{"compound": "monoclinic HfVO4", "space_group": "C2/m, no. 12", "method": "r2SCAN meta-GGA", "theoretical bandgap [eV]": 0.55}